DFT results

formula & case & method & remark & result \\
\hline
otherwise H-covered Si(001)-2×1 & reaction SiH2Cl* + H* → SiH2* + HCl(g) (elimination from an adsorbed fragment; the group's Cl leaves with the other site's H, and its Si atom bonds to that site) at neighbouring atoms of two dimers in one row (Si-SiH2Cl and Si-H), 2.36 nm² cell & RPBE//r²SCAN+rVV10 & not checked against measurements & activation barrier (from the start of the path) 2.67 eV; reverse barrier (from the adsorbed products) 0.96 eV; overall barrier (largest rise from any state to a later one, desorption included) 2.76 eV \\
O-Mo(NtBu)2(NMe2)* on amorphous SiO2 (4.1 OH nm⁻²) formed from (tBuN)2(NMe2)2Mo and O-H* by HNMe2 elimination & reaction Mo(NtBu)2(NMe2)* + H2 → MoH(NtBu)2* + HNMe2, lateral cell area: 1.45 nm² & optB88-vdW//r²SCAN+rVV10 & not checked against measurements; one patch of a glass that a learned potential made; the slab has a lower form & activation barrier (from the adsorbed state) 1.30 eV; transition-state energy (relative to the separated reactants) 1.20 eV; reaction energy (from the separated reactants to the adsorbed products) -0.14 eV; reaction energy (from the separated reactants to the separated products) 0.93 eV; desorption energy of the gaseous product 1.07 eV \\
amorphous TiO2 surface with 4.1 OH groups per nm² after bis(ethylcyclopentadienyl)ruthenium reacts with O-H* to form O-Ru(EtCp)* and release ethylcyclopentadiene & reaction Ru(EtCp)* + H2 → RuH* + EtCpH, lateral cell area: 1.46 nm² & r²SCAN+rVV10 & not checked against measurements; a lower path may exist; includes a rearrangement of the surface; one patch of a glass that a learned potential made; the adsorbed molecule has a nearly broken bond; the saddle may be that of another motion & activation barrier (from the adsorbed state) 4.00 eV \\
H-covered GaN(0001), with one Al atom in the nearest like top site that isn't bonded to the site & reaction H* + H* → H2(g) (recombinative desorption) at two neighbouring top atoms (Ga-H and Ga-H), H coverage of 3/4 monolayer, surface supercell of 1.05 nm² & HSE06-D3(BJ)//r²SCAN+rVV10 & r2SCAN+rVV10 missed its lab check on barriers & activation barrier 2.67 eV; reverse barrier (from the adsorbed products) 0.36 eV \\
a-HfO2 slab with 6.7 surface OH per nm² & reaction OH* + Hacac → acac* + H2O (Hacac = acetylacetone (enol)), lateral cell area: 1.19 nm² & rev-vdW-DF2//r²SCAN+rVV10 & r2SCAN+rVV10 missed its lab check on barriers; one patch of a glass that a learned potential made & activation barrier (from the adsorbed state) 0.40 eV; transition-state energy (relative to the separated reactants) -0.77 eV \\
Ge(111) surface with H termination & reaction SiH2Cl2(g) + H* → SiH2Cl* + HCl(g) (exchange with a surface group; the two bonds swap partners) at a surface Ge atom, 1.25 nm² slab cell & rev-vdW-DF2//r²SCAN+rVV10 & not checked against measurements & activation barrier (from the adsorbed state) 1.79 eV; transition-state energy (relative to the separated reactants) 1.59 eV; reverse barrier (from the adsorbed products) 1.34 eV; overall barrier (largest rise from any state to a later one, desorption included) 1.79 eV \\
H-covered In0.5Ga0.5P(001)-2×2 & reaction SiH4(g) + H* → SiH3* + H2(g) (exchange with a surface group; the molecule's H atom bonds to the surface group's H atom, and the rest of the molecule stays on the surface) at a surface P atom, one H on each dimer, 1.28 nm² cell & rev-vdW-DF2//r²SCAN+rVV10 & not checked against measurements; one random arrangement of the alloy & activation barrier (from the adsorbed state) 1.63 eV; transition-state energy (relative to the separated reactants) 1.37 eV; reverse barrier (from the adsorbed products) 1.35 eV; overall barrier (largest rise from any state to a later one, desorption included) 1.63 eV \\
a-Al2O3 slab with 7.2 surface OH per nm² & reaction [C6H6N]* + Mo(PhEt)2 → [C6H6N]Mo(PhEt)* + PhEt (Mo(PhEt)2 = bis(ethylbenzene)molybdenum) at a full inhibitor layer of aniline (bound by aniline + OH* → C6H6N* + H2O; 4.5 per nm²), lateral cell area: 1.11 nm² & optB88-vdW//r²SCAN+rVV10 & not checked against measurements; crowded by its periodic images; from a constrained structure, not a true saddle; one patch of a glass that a learned potential made; the slab has a lower form & activation barrier (from the adsorbed state) 4.25 eV \\